Calculated properties

Formula; Space group; Theory; Result
C12H20N12Na2NiO18; P-1; r2SCAN+rVV10; "closest O–H contact distance 0.97 Å; closest N–H contact distance 1.04 Å; closest C–O contact distance 1.22 Å; closest C–N contact distance 1.35 Å; closest Ni–O contact distance 1.85 Å; closest Na–O contact distance 2.29 Å"
CeDySe4Tl2; P2/m; r2SCAN+rVV10; "closest Dy–Se contact distance 2.87 Å; closest Ce–Se contact distance 2.96 Å; closest Tl–Se contact distance 3.27 Å"
ORbS2U; P2_1/m; r2SCAN+rVV10; "closest U–O contact distance 1.84 Å; closest U–S contact distance 2.67 Å; closest Rb–O contact distance 2.80 Å"
CaSr11; P4/mmm; r2SCAN meta-GGA; "closest Sr–Ca contact distance 4.21 Å; NN Sr–Sr separation 4.21 Å"
ClKPaTe2; P2_1/m; r2SCAN+rVV10; "closest Pa–Cl contact distance 2.63 Å; closest Pa–Te contact distance 3.03 Å; closest K–Cl contact distance 3.10 Å"
CuPdY; C2/m; r2SCAN meta-GGA; "NN Cu–Cu separation 2.42 Å; closest Pd–Cu contact distance 2.52 Å; closest Y–Cu contact distance 2.97 Å"
Al3La2Pt5; Ibam; r2SCAN meta-GGA; "closest Pt–Al contact distance 2.44 Å; closest La–Pt contact distance 3.19 Å"
AgF6IrPd; P4_2nm; r2SCAN meta-GGA; "closest Ir–F contact distance 2.00 Å; closest Pd–F contact distance 2.22 Å; closest Ag–F contact distance 2.31 Å"
InScY2; P4/mmm; r2SCAN meta-GGA; "closest Y–In contact distance 3.36 Å; closest Y–Sc contact distance 3.36 Å"
ABW-type LiZnPO4·H2O; -; r2SCAN meta-GGA; "closest H–O contact distance 0.97 Å; closest P–O contact distance 1.54 Å; closest Li–O contact distance 1.92 Å; closest Zn–O contact distance 1.92 Å"
C32H24N2O2; P-1; r2SCAN+rVV10; "closest C–H contact distance 1.08 Å; closest C–O contact distance 1.23 Å; NN C–C separation 1.38 Å; closest C–N contact distance 1.39 Å"
PtSnTb; P-62m; r2SCAN meta-GGA; "closest Pt–Sn contact distance 2.79 Å; closest Tb–Pt contact distance 3.03 Å"